{"compound": "Ca4Sn2SeS7", "space_group": "Pm", "method": "r2SCAN+SOC", "calculated smallest direct gap [eV]": 1.098}